Relaxed structures from a DFT study of Zr(MeCp)2Me(OMe) adsorbed on α-cristobalite SiO2(101) with 4.9 single silanols per nm²

They can include metastable forms and reference structures, such as a clean host or a free molecule. Learned potentials proposed many of the starting structures, and made any amorphous part.

A slab (C14H36O65Si32Zr), relaxed in r2SCAN+rVV10 with the first 40 atoms held:
148
Lattice="12.8567 0 0 -2.0524 12.6918 0 0 0 32" pbc="T T F"
H 7.08 2.814 5
H 3.353 5.987 5
H -0.375 9.16 5
H 8.755 12.333 5
H 1.73 0.184 5.474
H 10.859 3.357 5.474
H 7.132 6.53 5.474
H 3.405 9.703 5.474
O 5.86 1.102 6.332
O 2.133 4.275 6.332
O 11.262 7.448 6.332
O 7.535 10.621 6.332
Si 6.589 2.542 6.355
Si 2.862 5.715 6.355
Si -0.866 8.888 6.355
Si 8.264 12.061 6.355
Si 2.254 0.294 6.843
O 9.267 0.518 6.773
Si 11.383 3.467 6.843
O 5.539 3.691 6.773
Si 7.656 6.64 6.843
O 1.812 6.864 6.773
Si 3.929 9.813 6.843
O 10.941 10.037 6.773
O 0 2.816 6.898
O 9.129 5.989 6.898
O 5.402 9.162 6.898
O 1.675 12.335 6.898
Si 5.232 0.017 7.345
O 2.383 1.84 7.29
Si 1.505 3.19 7.345
O 11.512 5.013 7.29
Si 10.634 6.363 7.345
O 7.785 8.186 7.29
Si 6.907 9.536 7.345
O 4.058 11.358 7.29
O 7.806 2.577 7.414
O 4.078 5.75 7.414
O 0.351 8.923 7.414
O 9.48 12.096 7.414
Si 5.378 4.895 7.843
Si 9.104 1.719 7.853
O 10.409 2.672 7.865
O 6.681 5.847 7.864
Si 1.652 8.068 7.852
O 2.954 9.022 7.862
Si 10.774 11.237 7.852
O -0.775 12.188 7.865
O 5.264 0.63 8.839
O 1.517 3.791 8.848
O 10.669 6.985 8.83
O 6.955 10.186 8.817
O 5.173 4.319 9.336
O 10.533 10.667 9.343
O 8.896 1.162 9.355
O 1.473 7.511 9.357
O 5.51 8.505 10.209
Si 4.604 0.395 10.289
O 0.063 2.137 10.297
Si 0.861 3.548 10.302
O 9.227 5.315 10.264
Si 10.021 6.727 10.279
Si 6.29 9.922 10.255
O 1.705 11.708 10.274
O 3.63 1.637 10.622
O -0.127 4.777 10.649
O 8.993 7.931 10.601
O 5.259 11.12 10.579
Si 9.383 1.344 10.889
Si 5.684 4.538 10.851
Si 1.964 7.723 10.887
Si 11.047 10.833 10.868
O -0.34 10.19 11.007
O 10.84 0.684 11.094
O 7.138 3.871 11.066
O 3.44 7.108 11.107
O 5.83 6.1 11.229
O 9.507 2.896 11.32
Si 4.987 7.473 11.349
O 2.062 9.285 11.293
O -1.679 12.393 11.285
O 5.756 0.355 11.426
Si 12.374 1.071 11.395
O 2.012 3.508 11.442
Si 8.675 4.283 11.386
O 11.183 6.743 11.399
O 7.443 9.924 11.387
Si 1.173 10.63 11.369
O 8.328 0.575 11.844
Si 3.398 2.75 11.776
O 4.621 3.805 11.824
Si -0.327 5.925 11.785
O 0.934 6.928 11.836
Si 8.754 9.047 11.751
O 10.023 10.044 11.844
Si 5.053 12.213 11.755
O 8.869 5.023 12.809
O 5.185 8.156 12.816
O 12.467 1.702 12.891
O 1.333 11.228 12.867
H 1.076 12.141 13.035
H 6.096 8.214 13.137
H 0.464 2.026 13.194
O 3.203 2.021 13.218
H 6.624 2.616 13.212
H 8.722 7.394 13.248
O 8.4 8.3 13.156
H 4.656 10.561 13.21
O 4.956 11.477 13.197
O -0.46 5.283 13.265
H 11.586 4.794 13.433
H 8.767 4.53 13.679
H 3.968 2.013 13.809
H 6.639 5.303 13.85
C 6.221 2.566 14.214
H 4.951 5.465 14.321
H 6.628 12.578 14.521
H 6.094 0.365 14.57
C 5.933 5.121 14.659
C 5.935 1.371 14.928
H 10.76 1.5 15.036
C 5.876 3.677 15.03
H 10.217 5.508 15.122
O 8.872 3.947 15.157
H 10.947 3.892 15.296
C 8.941 0.3 15.483
H 6.224 5.739 15.51
C 10.094 4.521 15.581
C 10.041 1.146 15.764
Zr 7.87 2.451 16.111
C 5.438 1.744 16.199
C 5.408 3.156 16.259
C 8.266 0.056 16.706
H 10.12 4.654 16.666
H 5.337 12.131 16.83
H 5.145 1.068 16.989
C 10.045 1.445 17.144
H 5.078 3.747 17.1
H 11.784 2.702 17.215
C 8.928 0.78 17.72
C 11.099 2.193 17.892
H 7.329 4.567 17.892
C 7.714 3.561 18.091
H 11.689 1.499 18.496
H 10.68 2.934 18.576
H 8.694 3.666 18.564
H 8.653 0.812 18.764
H 7.048 3.098 18.826

A slab (C14H36O65Si32Zr), relaxed in r2SCAN+rVV10 with the first 40 atoms held:
148
Lattice="12.8567 0 0 -2.0524 12.6918 0 0 0 32" pbc="T T F"
H 7.08 2.814 5
H 3.353 5.987 5
H -0.375 9.16 5
H 8.755 12.333 5
H 1.73 0.184 5.474
H 10.859 3.357 5.474
H 7.132 6.53 5.474
H 3.405 9.703 5.474
O 5.86 1.102 6.332
O 2.133 4.275 6.332
O 11.262 7.448 6.332
O 7.535 10.621 6.332
Si 6.589 2.542 6.355
Si 2.862 5.715 6.355
Si -0.866 8.888 6.355
Si 8.264 12.061 6.355
Si 2.254 0.294 6.843
O 9.267 0.518 6.773
Si 11.383 3.467 6.843
O 5.539 3.691 6.773
Si 7.656 6.64 6.843
O 1.812 6.864 6.773
Si 3.929 9.813 6.843
O 10.941 10.037 6.773
O 0 2.816 6.898
O 9.129 5.989 6.898
O 5.402 9.162 6.898
O 1.675 12.335 6.898
Si 5.232 0.017 7.345
O 2.383 1.84 7.29
Si 1.505 3.19 7.345
O 11.512 5.013 7.29
Si 10.634 6.363 7.345
O 7.785 8.186 7.29
Si 6.907 9.536 7.345
O 4.058 11.358 7.29
O 7.806 2.577 7.414
O 4.078 5.75 7.414
O 0.351 8.923 7.414
O 9.48 12.096 7.414
Si 9.107 1.719 7.849
Si 10.778 11.241 7.841
O 10.407 2.677 7.862
Si 5.375 4.89 7.856
O 6.68 5.845 7.864
Si 1.65 8.067 7.858
O 2.955 9.018 7.864
O -0.773 12.191 7.864
O 5.272 0.632 8.834
O 1.564 3.837 8.817
O 10.635 6.985 8.84
O 6.926 10.157 8.833
O 8.935 1.125 9.338
O 10.544 10.672 9.329
O 5.167 4.323 9.356
O 1.452 7.534 9.375
O 0.075 2.166 10.187
Si 0.878 3.57 10.243
Si 4.619 0.376 10.284
O 9.151 5.373 10.29
Si 9.976 6.764 10.297
O 5.465 8.493 10.257
Si 6.254 9.911 10.275
O 1.766 11.658 10.258
O 3.593 1.588 10.592
O -0.143 4.782 10.552
O 5.244 11.125 10.606
O 9.015 8.003 10.668
Si 11.064 10.894 10.84
Si 9.409 1.362 10.868
Si 5.638 4.505 10.896
Si 1.911 7.717 10.919
O -0.343 10.216 11.02
O 10.884 0.755 11.13
O 7.109 3.883 11.113
O 9.523 2.935 11.206
O 3.382 7.103 11.152
O -1.627 12.458 11.214
Si 12.433 1.133 11.338
O 5.746 6.068 11.295
O 5.77 0.389 11.417
O 2.015 3.562 11.391
Si 8.646 4.281 11.385
O 11.149 6.725 11.418
Si 4.934 7.458 11.392
O 1.999 9.261 11.386
O 7.4 9.913 11.412
Si 1.174 10.657 11.39
Si 3.339 2.693 11.747
Si -0.377 5.864 11.728
O 8.356 0.597 11.816
O 4.591 3.712 11.845
O 0.867 6.891 11.85
Si 8.765 9.144 11.796
O 10.008 10.178 11.827
Si 5.066 12.249 11.769
O -0.178 1.837 12.794
O 1.281 11.45 12.788
O 8.803 4.87 12.886
O 5.126 8.15 12.86
H 0.733 1.793 13.122
O 2.987 1.928 13.143
O -0.637 5.078 13.135
H 3.276 1.006 13.204
H -0.428 4.134 13.155
H 9.699 4.99 13.217
H 6.019 8.128 13.228
H -0.876 8.984 13.204
H 4.796 10.59 13.22
O 4.958 11.539 13.219
O 8.488 8.521 13.265
H 1.25 10.973 13.673
H 9.246 8.277 13.811
H -0.898 11.675 13.87
C -1.24 8.92 14.22
H 10.262 11.758 14.333
H 1.298 6.365 14.366
H 11.579 6.717 14.585
C -1.599 11.463 14.676
H 3.342 8.036 14.818
C 11.392 7.718 14.943
C -1.592 10.018 15.049
H 2.711 12.004 15
O 1.394 10.423 15.148
C 1.593 6.758 15.326
H 3.47 10.439 15.302
C 2.601 11.059 15.54
H -1.34 12.094 15.529
C 2.677 7.636 15.572
Zr 0.482 8.855 16.061
C 10.93 8.073 16.23
C 10.86 9.484 16.294
C 0.992 6.46 16.576
H 2.602 11.266 16.614
H 0.144 5.81 16.731
H 10.69 7.389 17.031
C 2.743 7.901 16.957
H 4.474 9.167 16.969
H 10.542 10.063 17.147
C 1.682 7.181 17.572
C 3.803 8.674 17.671
H -0.067 10.873 17.944
C 0.353 9.872 18.091
H 4.403 8 18.287
H 3.39 9.434 18.337
H 1.345 9.989 18.537
H 1.462 7.178 18.629
H -0.276 9.36 18.826
